Computed values

[DFT (r2SCAN)] In-Ga-Zn oxide (amorphous, 3:1:1 metal atomic ratio), In atom (bonded to 6 O; 3.95 Å from the defect) at an O vacancy holding two H (charge 0; as two H on metals; the missing O was bonded to 1 In and 2 Ga; nearest metals Ga at 2.0 Å, Ga at 2.2 Å, In at 2.7 Å, In at 3.4 Å and In at 3.6 Å) (remark: such values missed their lab check, which had only other elements; a learned potential made the glass): ¹¹⁵In NQCC (C_Q) = 164 MHz, electric field gradient asymmetry parameter = 0.85
[r2SCAN+rVV10] layered hexagonal (held flat) ZnO with Li on 4.17% of the cation sites and Al on 4.17% of the cation sites, stress-free, one quasi-random Zn44Li2Al2O48 cell (remark: not checked against measurements): unit-cell dimension a = 3.400 angstrom, lattice constant c = 4.421 angstrom
[r2SCAN+rVV10] Si(100)-(2×1), with one F on each dimer atom, etch step (*Si)SiF3 + Cl(g) → *Si• + SiClF3(g) (Cl• breaking the last Si-Si back bond; once the site has reacted with 2 F2), 1.18 nm² cell (remark: without the halogen atom's spin-orbit coupling): ZPE correction to the transition-state energy (vs. separated reactants) = 0.00 eV, change in zero-point energy on adsorption, before reaction = 0.01 eV, zero-point contribution to the reaction energy with reactants and products both at infinite separation = 0.01 eV
[DFT (r2SCAN)] Sb on Ta's site in amorphous TaC, mean over sites (remark: not checked against measurements; a learned potential made the glass; sites were chosen for an easy hop of the host's atom): Eb(solute–V_Ta), neighbouring pair, positive for attraction = 0.69 eV
[TASK] nitrogen vacancy with an added hydrogen atom near the interface of Al2SiO5 deposited on GaN(0001), 1.5 Å into the GaN from interface 1, the Ga face, (0001), of GaN against Al2SiO5 (remark: one site in one model; the passivant doesn't stay bonded at the defect; includes a wider rearrangement of the stack; its depth differs with its charge; the same calculation in HSE06 missed its lab check): +4/+2 CTL relative to the GaN VBM = 1.49 eV, +2/0 CTL relative to the GaN VBM = 2.08 eV, 0/-1 CTL relative to the GaN VBM = 3.06 eV
[LAK on r2SCAN geometries] a-InGaO (In:Ga = 1:1), O atom (bonded to 1 In and 2 Ga; 2.91 Å from the defect) at an O vacancy holding two H (charge +2; as one H on metal and a hydroxyl; the missing O was bonded to 2 In and 1 Ga; nearest metals Ga at 1.8 Å, In at 2.3 Å, In at 2.9 Å, In at 3.7 Å and Ga at 3.7 Å) (remark: such values missed their lab check; a learned potential made the glass): oxygen-17 quadrupolar coupling C_Q = 5.81 MHz
[r2SCAN+rVV10] CoF2(110), reaction Co* + 2 F* + SiCl4(g) → Co vacancy + CoFCl(g) + SiFCl3(g) at a top Co atom (originally bonded to 5 F), 1.25 nm² cell (remark: this method missed its lab check on which materials etch): overall reaction energy, normalized per atom removed = 3.42 eV
[DFT (r2SCAN)] cubic Ir (space group Fm-3m), interstitial H paired with Ti substituting for Ir, 108-site supercell, 3.37 Å apart, sharing 3 host neighbours, H beside 6 Ir: shortest hydrogen-iridium distance = 1.94 angstrom
[RPBE] single Cu atom adsorbed at an A-type, square-microfaceted step of Zn(0001) (remark: the adatom is metastable, as it's lower once it enters or rearranges the surface): energy at the lower step edge relative to the terrace = -0.969 eV
[hybrid DFT (HSE06)] corundum (Al2O3), point defect La_Al, net spin 1 μB at charge +1 and 0 μB at charge 0 (remark: such energies were too low in their lab check): vertical emission energy for recombination of a conduction band electron with the defect in charge state +1 = 5.67 eV, vertical excitation energy from the VBM to the defect level, initial charge state +1 = 2.44 eV
[ωB97X-D3(BJ)] bimolecular gas-phase insertion step SiH2 + MoI4 → Mo(SiH2I)I3 (remark: the bond is only partly broken in the product): interatomic distance of the former Mo–I bond in the product = 2.88 angstrom, Mayer bond order between the formerly bonded Mo and I atoms in the product = 0.53, d(Mo–Si) of the new bond in the product = 2.42 angstrom, BO_Mayer(Mo–Si) of the new bond in the product = 1.01, d(Si–I) of the new bond in the product = 2.47 angstrom, BO_Mayer(Si–I) of the new bond in the product = 0.94
[RPBE at r2SCAN's lattice] hafnon (HfSiO4), nearest-neighbor N_O–Vac_O pair, charge +2, Cs symmetry: N–Si bond length at the defect = 1.757 angstrom
[r2SCAN+rVV10] uncovered (0001) face of ruthenium, band of the skeletal bend at Si bonded to three F and two Ru (mixed with the symmetric Ru-Si stretch of Si bonded to three F and two Ru; the higher in wavenumber of 2 such; one mode per cell) at the reacting site before the step F* + SiF3* → SiF4 (earlier: SiF4 dissociates at its bond to F), 1.0 nm² cell: participation of the named motion in the band = 51 %
[PBEsol on HSE06 geometries] beta-Ga2O3, nearest-neighbor Ca_Ga–Hf_Ga pair, charge +1, spin 1/2, on the Ga site with 6 O at a mean 2.00 Å and the Ga site with 6 O at a mean 2.00 Å, about C1 symmetry, nucleus: Ga with 6 O at 1.94 to 2.08 Å, 4.35 Å from the atom with the most spin (remark: the isotropic part lacks core polarization): A_iso(⁶⁹Ga) = -12.3 MHz, Ga-69 dipolar hyperfine constant A_dip (A∥ = A_iso + 2A_dip) = 0.80 MHz
[RPBE ΔSCF on r2SCAN+rVV10 geometries] uncovered (110) face of tantalum, surface Ta atom (bonded to 10 Ta, and to 2 N of the adsorbate; 0.1 Å below the adsorbate-free surface's top heavy atom; one of 2 alike) beside reacted N2O (split into N2 (on Ta) and O (on Ta)), coverage 0.81 per nm² (remark: other products may be lower): EB(Ta 4f7/2) (EF = 0, calibrated to one experimental line) = 22.11 eV, XPS chemical shift of Ta 4f7/2 from the substrate component = 0.55 eV
[PBEsol on HSE06 geometries] m-HfO2, nearest-neighbor F_O–Sc_Hf pair, charge +1, spin 1/2, on the O site with 3 Hf at a mean 2.08 Å, about C1 symmetry, nucleus: Hf with 7 O at 2.04 to 2.23 Å, 2.17 Å from the atom with the most spin (remark: the isotropic part lacks core polarization): isotropic hyperfine coupling constant of ¹⁷⁷Hf = -12.5 MHz, axial part (A∥ − A_iso)/2 of the ¹⁷⁷Hf hyperfine tensor = -0.34 MHz
[PBEsol on r2SCAN+rVV10 geometries] substrate-free Hf0.5Zr0.5O2 film with a thickness of 6 cation layers, cut parallel to the (100) plane of the polar Pca21 crystal, polar axis c, Hf and Zr in alternate planes, 1×2 cell, bare, doped with 1 Ce for Hf per 51 Å² cell, dopants in the second cation layer at the face with the lower vacuum level before doping (remark: not checked against measurements): Ce incorporation energy per Ce (fluorite CeO2 in, monoclinic HfO2 out) = 0.493 eV per Ce, doping-induced shift in the vacuum-level offset (high-E_vac side minus low-E_vac side, as assigned before doping) = 0.05 eV
[DFT (r2SCAN)] amorphous In-Zn oxide (In:Zn = 1:3), O atom (bonded to 4 Zn at 1.89 to 2.04 Å), defect-free, quenched sample 7 (remark: such values missed their lab check; a learned potential made the glass): oxygen-17 quadrupolar coupling C_Q = 3.73 MHz, electric field gradient asymmetry parameter = 0.27
[r2SCAN+rVV10//rev-vdW-DF2] Si2H6 on Si-precovered (13.7 nm⁻²), Si-terminated NbSi2(10-12), 1.53 nm² cell (remark: the same calculation in rev-vdW-DF2 missed its lab check on clean surfaces; the layer has a lower arrangement that the search missed): chemisorption or physisorption energy (negative if bound) = -0.42 eV
[rev-vdW-DF2] the reaction Si2Cl6* → SiCl2SiCl3* + Cl* on Si-terminated NiSi2(111) precovered with 15.6 Si per nm², 1.15 nm² cell (remark: this method missed its lab check on clean surfaces' barriers; it binds differently on the clean surface): TS energy shift, covered minus clean surface, gas-referenced = -0.02 eV
[PBEsol ΔSCF on r2SCAN+rVV10 geometries] bare Al(111), surface Al atom (bonded to H and 9 Al; 0.2 Å above the adsorbate-free surface's top heavy atom) beside the adsorbed product of the step NH2* → NH* + H* (earlier: NH2 is adsorbed alone), coverage 0.91 per nm² (remark: its lab check passed, but had no case like this; the product may have lower forms): EB(Al 2p3/2) (EF = 0, calibrated to one experimental line) = 72.48 eV, XPS chemical shift of Al 2p3/2 from the substrate component = -0.16 eV
[DFT (LDA)] Ba-alloyed SrTiO3 perovskite with 4 Ba on the Sr sublattice per 8 formula units, one quasi-random cell, (110) film clamped to the lattice of SrRuO3, space group Ama2, pseudocubic axes a ≤ b, single domain at 0 K and fixed strain (remark: the same calculation in r2SCAN+rVV10 missed its lab check; functionals give different space groups; for one orientation of the dopants; seems to include a switch that may be irreversible; the cell is polar, so this may be a frozen ferroelectric's response; r2SCAN+rVV10 missed a lab check of how strain shifts anatase's soft mode; omits the quantum motion that keeps real SrTiO3 non-polar): electric-field-induced polarisation at 1 MV/cm along the softer of the two film-normal directions = 45.32 μC cm⁻², volumetric energy storage density (ESD) at 1 MV/cm across the film thickness in the softer bias polarity = 3.89 J/cm³
[PBEsol + Kubo-Greenwood] orthorhombic TiSi2 (space group Fddd), random substitution of titanium by rhodium, 11.9 per 100 lattice sites, or 36% of the Ti sites, atoms at rest, averaged over directions: electrical resistivity in the T → 0 limit = 257 μΩ-cm, residual resistivity per unit defect concentration = 22 μΩ cm per % of sites
[PBEsol on HSE06 geometries] GaN, nearest-neighbor Be_Ga–Vac_Ga pair, charge -1, spin 3/2, about C1 symmetry, nucleus: N with 1 Be at 1.76 Å and 2 Ga at 1.93 Å, with the most spin: isotropic part of the nitrogen-14 hyperfine tensor = 7.44 MHz, ¹⁴N anisotropic hyperfine constant b (A∥ = a + 2b) = 11.2 MHz, ¹⁴N quadrupole coupling constant e²qQ/h = 3.50 MHz, N↑ − N↓ in the atom's Voronoi cell = 0.756 electrons